Computed values

Task: estimate the DD-PBE0 on r2SCAN geometries result for interstitially incorporated Ni in amorphous AlN (+1 charge state, average over supercells) (remark: not checked against measurements; a learned potential made the glass; a lower path may be missing).
Answer: E$_{m}$ for migration 10 Å away from the lowest-energy site 2.55 eV

Task: estimate the r2SCAN result for an interstitial metal atom, Fe, in organosilicate low-k dielectric (SiCOH) with [CH3]/[Si] = 2/3 (+1 charge state, average over supercells) (remark: not checked against measurements; the glass is a bond-switching model).
Answer: E$_{m}$ for migration 10 Å away from the lowest-energy site 0.80 eV

Q: What does HSE06 on r2SCAN geometries give for an extra Rh atom in amorphous Nb2O5 (charge +3, mean over cells) (remark: not checked against measurements; a learned potential made the glass)?
A: The E$_{m}$ for migration 10 Å away from the lowest-energy site is 2.78 eV.

Q: What does DD-PBE0 on r2SCAN geometries give for an extra Ir atom in hydrogenated amorphous carbon (a-C:H) with 36% H (charge 0, mean over cells) (remark: not checked against measurements; the glass is a bond-switching model; charge or spin leaves the guest in some cells; a saddle is unconfirmed; a lower path may be missing)?
A: The E$_{m}$ for migration 10 Å away from the lowest-energy site is 3.57 eV.

Task: estimate the DD-PBE0 on r2SCAN geometries result for an extra Ge atom in hydrogenated amorphous silicon, with 10% H (charge 0, mean over cells) (remark: not checked against measurements; a learned potential made the glass; a saddle is unconfirmed; an electronic state is unsure; may be too low, as a lower state was found).
Answer: E$_{m}$ for migration 10 Å away from the lowest-energy site 2.38 eV

Q: What does r2SCAN give for interstitially incorporated Al in amorphous Y$_{2}$Si$_{2}$O$_{7}$ (+3 charge state, average over supercells) (remark: not checked against measurements; a learned potential made the glass; a lower path may be missing)?
A: The E$_{m}$ for migration 10 Å away from the lowest-energy site is 3.41 eV.

Q: What does DD-PBE0 on r2SCAN geometries give for an excess Ag atom dissolved in methylated organosilicate (SiCOH), one –CH3 per Si (+1 charge state, average over supercells) (remark: not checked against measurements; the glass is a bond-switching model; a lower path may be missing)?
A: The E$_{m}$ for migration 10 Å away from the lowest-energy site is 0.67 eV.

Q: What does PBEsol on r2SCAN geometries give for an interstitial Ti solute atom in hydrogen-containing amorphous silicon nitride (SiN:H, 20% H) (+1 charge state, average over supercells) (remark: not checked against measurements; the glass is a bond-switching model; charge or spin leaves the guest in some cells; an electronic state is unsure; a lower path may be missing)?
A: The E$_{m}$ for migration 10 Å away from the lowest-energy site is 3.45 eV.

Task: estimate the r2SCAN result for an additional Ir atom in organosilicate glass (SiCOH) with a 25% fraction of CH$_{2}$ bridging groups (0 charge state, average over supercells) (remark: not checked against measurements; the glass is a bond-switching model; a saddle is unconfirmed; a lower path may be missing).
Answer: E$_{m}$ for migration 10 Å away from the lowest-energy site 3.31 eV

Q: What does r2SCAN+rVV10 on r2SCAN geometries give for interstitially incorporated Ni in amorphous Si$_{2}$N$_{2}$O (0 charge state, average over supercells) (remark: not checked against measurements; a learned potential made the glass)?
A: The E$_{m}$ for migration 10 Å away from the lowest-energy site is 2.33 eV.

Q: What does r2SCAN+rVV10 on r2SCAN geometries give for an extra Co atom in amorphous SiOₓ with x = 1.75 (charge 0, mean over cells) (remark: not checked against measurements; the glass is a bond-switching model)?
A: The E$_{m}$ for migration 10 Å away from the lowest-energy site is 1.59 eV.

Q: What does HSE06 on r2SCAN geometries give for interstitially incorporated Co in amorphous TeO$_{2}$ (+2 charge state, average over supercells) (remark: not checked against measurements; a learned potential made the glass)?
A: The E$_{m}$ for migration 10 Å away from the lowest-energy site is 1.61 eV.

Task: estimate the DD-PBE0 on r2SCAN geometries result for an Y atom inserted into amorphous SiBCN containing 8% H (+1 charge state, average over supercells) (remark: not checked against measurements; the glass is a bond-switching model; the guest binds to a flaw of the glass in some cells; may be too low, as a lower state was found; a lower path may be missing).
Answer: E$_{m}$ for migration 10 Å away from the lowest-energy site 4.20 eV

Q: What does DD-PBE0 on r2SCAN geometries give for an interstitial Sn atom in a-SiC:H with 42% H (0 charge state, average over supercells) (remark: not checked against measurements; the glass is a bond-switching model; a lower path may be missing)?
A: The E$_{m}$ for migration 10 Å away from the lowest-energy site is 2.84 eV.

Q: What does HSE06 on r2SCAN geometries give for an extra Ti atom in amorphous SiO2 (charge 0, mean over cells) (remark: not checked against measurements; a learned potential made the glass; may be too low, as a lower state was found; a lower path may be missing; a saddle is unconfirmed)?
A: The E$_{m}$ for migration 10 Å away from the lowest-energy site is 2.99 eV.

Q: What does HSE06 on r2SCAN geometries give for interstitially incorporated Ru in amorphous Y$_{2}$Si$_{2}$O$_{7}$ (+2 charge state, average over supercells) (remark: not checked against measurements; a learned potential made the glass; a lower path may be missing)?
A: The E$_{m}$ for migration 10 Å away from the lowest-energy site is 2.85 eV.

Task: estimate the PBEsol on r2SCAN geometries result for interstitially incorporated Ti in amorphous Al$_{3}$O$_{3}$N (0 charge state, average over supercells) (remark: not checked against measurements; a learned potential made the glass; charge or spin leaves the guest in some cells).
Answer: E$_{m}$ for migration 10 Å away from the lowest-energy site 2.84 eV

Q: What does PBEsol on r2SCAN geometries give for interstitially incorporated Ge in amorphous AlN (0 charge state, average over supercells) (remark: not checked against measurements; a learned potential made the glass; a lower path may be missing)?
A: The E$_{m}$ for migration 10 Å away from the lowest-energy site is 3.88 eV.

Task: estimate the r2SCAN result for interstitially incorporated Ir in amorphous MgSiO$_{3}$ (0 charge state, average over supercells) (remark: not checked against measurements; a learned potential made the glass).
Answer: E$_{m}$ for migration 10 Å away from the lowest-energy site 2.36 eV

Task: estimate the HSE06 on r2SCAN geometries result for an extra Ni in BPSG doped at 3 B and 2 P per 14 Si (0 charge state, average over supercells) (remark: not checked against measurements; the glass is a bond-switching model; an electronic state is unsure).
Answer: E$_{m}$ for migration 10 Å away from the lowest-energy site 1.91 eV

Task: estimate the r2SCAN result for an extra Ba atom in porous organosilicate glass (SiCOH) with two methyl groups to three Si (charge +2, mean over cells) (remark: not checked against measurements; the glass is a bond-switching model).
Answer: E$_{m}$ for migration 10 Å away from the lowest-energy site 1.44 eV

Q: What does DD-PBE0 on r2SCAN geometries give for interstitial Ag in a-C:H (36 at.% H) (0 charge state, average over supercells) (remark: not checked against measurements; the glass is a bond-switching model; charge or spin leaves the guest in some cells; an electronic state is unsure; may be too low, as a lower state was found; a lower path may be missing)?
A: The E$_{m}$ for migration 10 Å away from the lowest-energy site is 1.38 eV.

Task: estimate the PBEsol on r2SCAN geometries result for interstitially incorporated Zn in amorphous Zr$_{2}$Al$_{2}$O$_{7}$ (+2 charge state, average over supercells) (remark: not checked against measurements; a learned potential made the glass; a lower path may be missing).
Answer: E$_{m}$ for migration 10 Å away from the lowest-energy site 2.22 eV

Q: What does PBEsol on r2SCAN geometries give for interstitially incorporated Ir in amorphous Si$_{4}$O$_{5}$N$_{2}$ (0 charge state, average over supercells) (remark: not checked against measurements; a learned potential made the glass)?
A: The E$_{m}$ for migration 10 Å away from the lowest-energy site is 3.66 eV.